DFT results

Within PBE0-D3(BJ), the gas-phase reaction Ga(NH2) → Ga + NH2 is found to have a Ga-N bond length to the leaving ligand in the reactant of 1.865 angstrom, a summed Wiberg-Mayer bond order to the departing ligand of 1.10, an inverse compliance constant of the breaking bond of 282 N/m, a total Bader charge of the departing ligand in the reactant complex of -0.61 e and a De (frozen fragment geometries) of 364 kJ mol⁻¹. Within PBE0-D3(BJ), the gas-phase reaction GaMe2(NEt2) → GaMe2 + NEt2 is found to have a Ga-N bond length to the leaving ligand in the reactant of 1.825 angstrom, a summed Wiberg-Mayer bond order to the departing ligand of 1.01, an inverse compliance constant of the breaking bond of 347 N/m, a total Bader charge of the departing ligand in the reactant complex of -0.55 e and a De (frozen fragment geometries) of 348 kJ mol⁻¹. Within PBE0-D3(BJ), the gas-phase reaction GaMe2(NiPr2) → GaMe2 + NiPr2 is found to have a Ga-N bond length to the leaving ligand in the reactant of 1.829 angstrom, a summed Wiberg-Mayer bond order to the departing ligand of 1.02, an inverse compliance constant of the breaking bond of 337 N/m, a total Bader charge of the departing ligand in the reactant complex of -0.54 e and a De (frozen fragment geometries) of 343 kJ mol⁻¹.